IrO2 [P42/mnm], Os on O's site | RPBE on r²SCAN geometries (remark: not checked against measurements) | solution energy (against bulk Os and O2) 6.48 eV
polar orthorhombic (Pca21) HfO2 with Lu on 6.25% of the cation sites and compensating vacancies on 1.56% of the O sites, (111) film at -2% biaxial strain, one quasi-random Hf30Lu2O63 cell, uniform polarization reversal with the polar and spacer layers swapping roles | r²SCAN+rVV10 | mean travel of the anions relative to the cations 0.571 Å | effective charge of an anion over its travel -1.96 e
arsenic-doped InSb (F-43m) with a dopant concentration of 4.5×10²⁰ atoms/cm³ (3.12% of the antimony replaced), periodically repeated neutral impurity, at the pure host's r2SCAN+rVV10 lattice constants, SOC not included | r2SCAN (remark: not checked against measurements) | band velocity relative to the undoped band's (corrected for the array's band folding, conduction band, at the level that one electron per dopant would reach) 0.99 | spectral weight kept by the unfolded band (conduction band, at the level that one electron per dopant would reach) 98 % | share of the band on As (conduction band, at the level that one electron per dopant would reach) 2.2 % | share of the band on the replaced atom before doping (conduction band, at the level that one electron per dopant would reach) 1.4 %
deprotonation of [Fe(C6H6O7)(H2O)3] to [Fe(C6H5O7)(H2O)3]⁻ and H⁺ in aqueous solution, ligand, in any protonation state: citrate | ωB97M-V/C-PCM//B3LYP-D4 with no outer waters and a literature proton hydration energy (remark: the same calculation in ωB97M-V/SMD missed its lab check) | pKa at 25 °C 4.5
interstitial O atom close to the interface of HfO2/SiO2 with Si0.75Ge0.25(001) pseudomorphically strained to Si, 0.9 Å into the amorphous SiO2 from interface 1, the upper (001) face of Si0.75Ge0.25 against SiO2, bonded to 2 Si at charge 0, bonded to 2 Si at charge -2, Fermi level at the VBM of Si0.75Ge0.25, against O2 molecules | HSE06 (remark: one site in one model; the defect moves or rebonds away from this site; not converged with the cell's size; its depth differs with its charge; not checked against measurements) | formation energy (charge -2) -2.23 eV
isolated Ta adatom at the A step of stepped Ti(0001) (square microfacet) | RPBE (remark: the same calculation in r2SCAN+rVV10 missed its lab check on barriers; the adatom is metastable, as it's lower once it enters or rearranges the surface; it may sink or react before it hops) | hopping barrier on the upper terrace 0.028 eV | hopping barrier along the step's foot 0.516 eV
pristine Cu2O(111), ordered monolayer of the carboxylic acid C12H25NO2 (R-COOH → RCOO* + H*, R = 11-aminoundecyl, H* on a surface anion), surface density 4.84 molecules per nm², 3 in each cell | r²SCAN+rVV10 on rev-vdW-DF2 geometries (remark: not checked against measurements; a non-stoichiometric surface may be more stable; not every molecule is bonded to the surface; protons moved, so the layer isn't quite the equation's product; includes a rearrangement of the surface) | reaction energy per molecule (from the uncoated surface and the gas, negative if favourable) -2.35 eV
adsorbate-free Co (0001) facet, Cl atom (bonded to W) of intact adsorbed WCl5, adsorption density 1.19 nm⁻² | r²SCAN ΔSCF on r²SCAN+rVV10 geometries (remark: not checked against measurements; a charge-transfer final state, so the main line may lie higher) | core-level Cl 2p3/2 binding-energy shift (relative to Cl bonded to H in gaseous HCl, after adding the adsorbate-free surface's work function) -4.64 eV | final-state (screening) part of the Cl 2p3/2 shift (relative to Cl bonded to H in gaseous HCl, after adding the adsorbate-free surface's work function) -3.93 eV